CaF2 (space group Fm-3m), barium-for-calcium substitution by DFT-r2SCAN -> shortest Ba–F bond length, q = -1 2.53 angstrom, Ba displacement from the ideal lattice site, charge state -1 0.16 angstrom